First-principles data

non-crystalline InGaZnO4, In atom (neighbours O at 2.06, 2.19, 2.20 and 2.20 Å; nearest metal Zn at 3.00 Å; 2.22 Å from the defect) with the most spin in its sphere at an O vacancy (charge +1; the missing O was bonded to 1 In and 3 Zn; nearest metals Zn at 1.9 Å, Zn at 2.0 Å, In at 2.2 Å, Zn at 2.4 Å and Ga at 3.4 Å) | r2SCAN meta-GGA (remark: not checked against measurements; a learned potential made the glass; it may ionize in a larger cell; this method's Ga and In couplings were 30 to 70% too small in two measured radicals; the isotropic part lacks core polarization; this form is never the stable one in HSE06) | isotropic part of the ¹¹⁵In hyperfine tensor 4627 MHz | smallest-magnitude principal value of the ¹¹⁵In hyperfine tensor 4578 MHz | ¹¹⁵In A-tensor principal value (middle by absolute value) 4580 MHz | largest-magnitude eigenvalue of the In-115 hyperfine matrix 4721 MHz